Computed values

When substitutional Ni on the Zn site (site 1 of 4) in trigonal intermetallic Ti3NbZn8 [P3m1] (1 in 24) is calculated with GGA-PBEsol, the substitutional energy is -0.15 eV.
We ran GGA-PBEsol on tetragonal intermetallic TiPt9Pd2 [P4/mmm] and found that its near-Fermi-level density of states (DOS, window half-width ≈ 0.4 eV) is 1.124 states/eV per atom.
We ran HSE on the (10-10) surface of CdZn2Se3 [P31m] (12.2 Å film) and found that its EA is 3.76 eV.
When a (001) slab of orthorhombic intermetallic CaRhSn2 [Cmcm] (14.9 Å film) is calculated with GGA-PBEsol (remark: doubtful), the near-Fermi-level density of states (DOS, window half-width ≈ 0.2 eV) is 0.451 states/eV per atom.